| Formula | System | Theory | Remark | Internuclear distance r(As–As), attacked atom to leaving atom [angstrom] | Separation between the As under attack and the incoming molecule's F [angstrom] | Separation between the incoming molecule's F and the transferred H [angstrom] | Interatomic distance between the departing As and the migrating H [angstrom] |
|---|---|---|---|---|---|---|---|
| vitreous As2Se3 | reaction As-As + HF → As-F + H-As of one molecule with one As-As bond, at one 2.46 Å bond picked as typical, with the attacked As bonded to 2 Se and 1 As, and the leaving As to 2 Se and 1 As at angles of 88° and 105° to the bond, in the product | r²SCAN+rVV10 | a learned potential made the glass | 3.86 | 1.82 | 4.36 | 1.53 |